crystal & symmetry & case & functional & remark & result \\
\hline
P-4m2 GaAlAs2 with 3.4×10²⁰ Te atoms/cm³ occupying 1.56% of the As positions & - & ordered alloy, periodic array of neutral dopants, at the undoped r2SCAN lattice, no spin-orbit coupling & TASK on r2SCAN geometries & not checked against measurements & ΔEV on doping (host-core aligned) -0.023 eV; unfolded spectral weight of the valence band maximum 99 %; proportion of the VBM wavefunction residing on Te 1.0 %; conduction-band shift ΔEc relative to the undoped crystal, aligned at the host cores -0.030 eV; remaining spectral weight at the bottom of the conduction band 99 %; Te-projected weight of the conduction-band edge 1.0 % \\
clean InP(110) surface after uptake of 16.3 O atoms/nm² & - & reaction H2O(g) → O(surface) + H2(g), 1.47 nm² cell & r2SCAN+rVV10 & this method missed its lab check on metals; a rebuilt layer, which a real surface needn't reach & mean energy of reaction for building up this coverage from zero -0.65 eV \\
ferroelectric orthorhombic HfO2 & - & carbon–scandium defect pair (CO–ScHf), charge 0, spin 1/2, on the O site with 3 Hf at a mean 2.10 Å, about C1 symmetry, nucleus: O with 2 Hf at 2.00 to 2.05 Å and 1 Sc at 2.31 Å, 2.86 Å from the atom with the most spin & DFT-HSE06 & this charge is never the stable one; the electron may be partly the host's own & isotropic hyperfine interaction with the oxygen-17 nucleus -8.53 MHz; axial component of the ¹⁷O hyperfine tensor, (A∥ − A_iso)/2 -3.82 MHz; CQ(¹⁷O) 1.08 MHz; asymmetry parameter of the electric-field-gradient (EFG) tensor 0.50; atomic spin population (Voronoi partitioning) 0.028 electrons; s-projected spin magnetization within the atom's PAW sphere 0.001 electrons \\
bare α-quartz SiO2(0001), closed by siloxane bridges & - & etch step (*O)2SiF2 + HF(g) → (*O)SiF3 + *OH (HF breaking the Si-O back bond; once the site has reacted with 2 HF), 1.44 nm² cell & r2SCAN+rVV10 & - & Si-F distance at the transition state (a bond that the reaction forms) 1.87 Å; O-H distance at the transition state (a bond that the reaction forms) 1.23 Å; scissile F–H bond length in the transition structure 1.14 Å; scissile Si–O bond length in the transition structure 1.81 Å; lower limit on the imaginary-mode frequency νi at the saddle point 651 cm-1 \\
MgO(100) (clean surface) & - & N atom (bonded to C and W, and to Mg of the surface) of intact adsorbed W(NtBu)2(NMe2)2, coverage 0.57 per nm² & PBEsol ΔSCF on r2SCAN+rVV10 geometries & not checked against measurements & core-level N 1s binding-energy shift (relative to N bonded to C and W in gaseous W(NtBu)2(NMe2)2) -0.12 eV \\
Si0.5Ge0.5(100), with OH on each dimer's Si and H on its Ge, on alternate sides of the row & - & band of the O-H stretch of OH bonded to Si (3 modes per cell) at the reacting site before the step O-H* + SiMe3(NMe2) → O-SiMe3* + HNMe2, 1.2 nm² cell & r2SCAN+rVV10 & one random arrangement of the alloy & intensity-weighted band center in the harmonic approximation 3800 cm-1; 0→1 transition wavenumber (Morse oscillator estimate) 3611 cm-1; harmonic wavenumber with deuterium substituted for hydrogen 2767 cm-1 \\
adsorbate-free Mo(110) & - & surface Mo atom (bonded to 10 Mo, and to S of the adsorbate; level with the adsorbate-free surface's top heavy atom; one of 4 alike) beside adsorbed atomic S, coverage 0.89 per nm² & PBEsol ΔSCF on r2SCAN+rVV10 geometries & - & Mo 3d5/2 binding energy (referenced to the Fermi level, calibrated to one measured line) 227.78 eV; Mo 3d5/2 BE shift from the substrate signal -0.11 eV \\
HfSi2 & Cmcm, orthorhombic & free-standing (110) slab, 0.47 nm thick,, 8 atomic layers, both faces Si-terminated and cut 0.38 Å above the next Si layer & PBEsol on rescaled r2SCAN geometries & this method missed its lab check on elements' work functions & workfunction ϕ 4.87 eV \\
GeSe2 in the amorphous state & - & reaction Ge-Se + H2S → Ge-SH + H-Se of one molecule with one Ge-Se bond, at one 2.39 Å bond picked as typical, with the attacked Ge bonded to 4 Se, and the leaving Se to 1 Se and 1 Ge at an angle of 102° to the bond & r2SCAN+rVV10 & barely checked against measurements; a learned potential made the glass; probably about 0.2 eV too low, to judge by coupled cluster on molecules; the highest of 3 saddles & E_act with respect to the molecule's most favorable state next to the bond 0.65 eV \\
amorphous In-Ga-Zn oxide (In:Ga:Zn = 4:1:1) & - & Ga atom (bonded to 4 O; 2.44 Å from the defect) at an O vacancy with one H 4.0 Å away (charge -1; as H on metal; the missing O was bonded to 4 In; the metals nearest to the vacant site are In at 1.7 Å, In at 1.9 Å, In at 2.0 Å, Zn at 3.7 Å and Ga at 3.8 Å) & DFT-r2SCAN & not checked against measurements; a learned potential made the glass; metals trap two of the electrons, and in HSE06 such forms are almost never as stable as charge +1; without the cell's charged background, about 0.2 eV higher per unit of positive charge; with the core hole its sign may differ & initial-state Ga 1s core-level binding energy shift relative to the Ga average in the defect-free film -0.06 eV; Ga 1s BE shift (initial state only, same atom, defective minus pristine) 0.08 eV \\
θ-Al2O3 & - & manganese diffusing interstitially, path: the lowest for long-range travel along one line, charge +2 & DFT-r2SCAN & the supercell may bias an open shell's anisotropy; not checked against measurements & lowest principal value of the elastic dipole difference, saddle point minus orientation-averaged ground state (positive = expansive) -5.5 eV; ΔP2 (ΔP1 ≤ ΔP2 ≤ ΔP3), principal values of the saddle-point elastic dipole minus the orientation-averaged ground-state dipole, positive = expansive 1.7 eV; ΔP_max, largest principal elastic dipole of the transition state after subtracting the orientation-averaged ground-state dipole (positive for dilatation of the crystal) 7.2 eV \\
non-crystalline In–Ga–Zn oxide with [In]:[Ga]:[Zn] = 1:3:6 & - & In atom (bonded to 5 O; 3.81 Å from the defect) at an O vacancy with one H 4.2 Å away (charge -1; as H on metal; the missing O was bonded to 1 Ga and 3 Zn; the metals nearest to the vacant site are Zn at 1.4 Å, Zn at 1.4 Å, Zn at 1.6 Å, Zn at 3.4 Å and Zn at 3.4 Å) & LAK on r2SCAN geometries & such values missed their lab check, which had only other elements; a learned potential made the glass; metals trap two of the electrons, and in HSE06 such forms are almost never as stable as charge +1 & ¹¹⁵In quadrupole coupling C_Q (eQV_zz/h) 214 MHz \\
the reaction Al(CH3CH(CH2)CH3)3* + CuCl* → Al(CH3CH(CH2)CH3)3Cl* + Cu* on Al/Cu-terminated θ-CuAl2(101) & - & - & RPBE//rev-vdW-DF2 & only an estimate, as no saddle converged & ETS − EIS, with the reactants adsorbed separately as the initial state 0.58 eV \\
additional He atom in a-TiN & - & mean over cells, without zero-point energy & PBEsol on rescaled r2SCAN geometries & not checked against measurements; a learned potential made the glass & E_sol per atom at the most stable site, He gas reference 0.85 eV \\
amorphous In-Zn mixed oxide with a molar In-to-Zn ratio of 2:1 & - & O atom (bonded to 2 In and 2 Zn; 2.60 Å from the defect) at two interstitial H from a split H2 (charge 0; as one H on metal and a hydroxyl; the metals nearest to either H are Zn at 1.8 Å, In at 2.0 Å, Zn at 2.5 Å, In at 2.6 Å and In at 2.6 Å) & LAK on r2SCAN geometries & such values missed their lab check; a learned potential made the glass & ¹⁷O quadrupolar coupling constant C_Q -1.89 MHz \\
cubic O3Y2 & Ia-3, cubic & aluminum–aluminum defect pair (AlY–AlY), in its lowest form at each charge & DD-r2SCAN & not checked against measurements & relaxation volume in charge state 0 -26.0 Å^3; min. slope of formation energy vs. (001) biaxial tensile strain across orientational variants of the defect, charge 0 190 meV/%; max. slope of formation energy vs. (001) biaxial tensile strain across orientational variants of the defect, charge 0 356 meV/%; dE_f/dε for uniaxial stress ∥ [110] (ε > 0 in tension, q = 0, min. over orientations) 34 meV/%; dE_f/dε for uniaxial stress ∥ [110] (ε > 0 in tension, q = 0, max. over orientations) 202 meV/% \\